Within PBEsol, Sc3Al2N5 (I4/mmm) is found to have a lattice parameter a of 3.076 angstrom, a lattice constant c of 21.59 angstrom, a density of 4.210 g/cc and an avg. NN distance r$_{NN}$ of 2.111 angstrom.